Q: What does r2SCAN give for the 12 non-hydroxyl O atoms (those within 4 Å of the defect) at interstitial H (charge +1; as a hydroxyl; nearest metals Ga at 2.5 Å, In at 2.6 Å, In at 2.7 Å, In at 2.9 Å and Ga at 2.9 Å) in amorphous-phase InGaZnO4 (remark: not checked against measurements; a learned potential made the glass; includes a lasting rearrangement of the glass; without the cell's charged background, about 0.2 eV higher per unit of positive charge)?
A: The mean initial-state chemical shift in O 1s binding energy with respect to the same sites in the defect-free host is 0.06 eV.

Task: estimate the r2SCAN result for the 10 non-hydroxyl O atoms (those within 4 Å of the defect) at interstitial H (charge -1; as a hydroxyl; nearest metals Zn at 2.4 Å, Zn at 2.4 Å, Zn at 2.5 Å, Ga at 2.8 Å and In at 3.0 Å) in a-InGaZnO (In:Ga:Zn = 1:1:2) (remark: not checked against measurements; a learned potential made the glass; it may ionize in a larger cell; metals trap two of the electrons, and in HSE06 such forms are almost never as stable as charge +1; without the cell's charged background, about 0.2 eV higher per unit of positive charge).
Answer: mean initial-state chemical shift in O 1s binding energy with respect to the same sites in the defect-free host 0.01 eV